DFT results

hybrid DFT (HSE06) run on anosovite-type Ta3N5, point defect F_i (remark: a lower state may be missing; the guest may have taken a host atom's site; this method missed its lab check) finished: highest thermodynamically stable charge state = 5 e
DD-RSH-CAM run on tellurobismuthite (Bi2Te3), point defect Si_i (remark: a lower state may be missing; a charge may not be stable; this method missed its lab check) finished: highest thermodynamically stable charge state = 4 e
DD-RSH-CAM run on Al2SbAs in P-4m2, #115, point defect Be_Al, alloy with ordered site occupancies (remark: this method missed its lab check) finished: highest thermodynamically stable charge state = 0.00 e, lowest stable defect charge state = -1 e
r2SCAN with HSE06 band edges run on ZrSiO4 in I4_1/amd, #141, point defect Se_O (remark: a further charge may be stable) finished: highest thermodynamically stable charge state = 6 e, lowest stable defect charge state = 0.00 e
r2SCAN with HSE06 band edges run on ZnMgO2 in Pmc2_1, #26, point defect Fe_Zn, alloy with ordered site occupancies (remark: a further charge may be stable; this method missed its lab check) finished: highest thermodynamically stable charge state = 1 e, lowest stable defect charge state = 0.00 e
hybrid DFT (HSE06) run on zinc-blende BP in F-43m, interstitial Ar (remark: the carriers may be the host's own; a lower state may be missing; this method missed its lab check) finished: highest thermodynamically stable charge state = 1 e, lowest stable defect charge state = 0.00 e
r2SCAN with HSE06 band edges run on GaAl3P4 in P-43m, Ca on Al's site, an ordered alloy (remark: a further charge may be stable; this method missed its lab check) finished: highest thermodynamically stable charge state = 0.00 e, lowest stable defect charge state = -1 e